1. ZrSe₀.₇₅S₂.₂₅ in #11, disordered solid solution: HSE06 hybrid DFT energy gap to the conduction band edge at the zone-boundary point k = (0.5, 0, 0) 1.98 eV, energy gap to the conduction band edge at the zone-boundary point k = (0.5, 0, −0.5) 2.03 eV
2. IGZO (InGaZnO₄) in #10, defect pair of aluminum at the zinc position and a missing zinc atom (AlZn–VZn), alloy with ordered site occupancy: HSE06 hybrid DFT (remark: the host may rearrange around Al_Zn–v_Zn(+2); a lower state of Al_Zn–v_Zn(+2) may be missing) total magnetic moment in charge state +2 1 μB
3. Co2ClF3 in C2/m: r²SCAN+U+rVV10 exfoliation energy per unit area 10.9 meV/Å², per-atom exfoliation energy 33 meV atom⁻¹, E_exf (lower-energy stacking) 12.2 meV/Å², ionisation energy I of the free-standing layer 7.49 eV
4. Sr₂ZnN₂ in #139, carbon at the nitrogen position (CN), at the allowed chemical potentials that minimize its formation energy: r²SCAN with HSE06 band edges (remark: further charges may be stable) formation energy at the VBM for charge state 0 2.77 eV, formation energy at the VBM for charge state -1 3.88 eV
5. rhombohedral bismuth triiodide in #148, fluorine at the iodine position (FI): r²SCAN+rVV10 with HSE06 band edges trap level E_t − E_v (0/2-) 2.44 eV, trap depth E_c − E_t (0/2-) 0.64 eV
6. cadmium telluromolybdate (CdMoTeO₆) in #113: r²SCAN+rVV10 electron affinity (EA) of a single layer 4.71 eV, monolayer thickness between outermost atomic centers 7.75 Å, single-layer strain on separation from the parent crystal 0.0 %, interlayer distance in the bulk crystal 8.99 Å, shortest distance between atoms in adjacent layers 2.99 Å
7. (110) SrBe₁₃ surface in #226, Be termination above 2 Be: r2SCAN meta-GGA Δz of surface Be (positive away from the slab center) -0.25 Å
8. cadmium silicon phosphide chalcopyrite, arsenic at the silicon position (AsSi): r²SCAN with HSE06 band edges unpaired electron number in the q = +1 state 0.00, unpaired electron number in the q = 0 state 1, unpaired electron number in the q = -1 state 0.00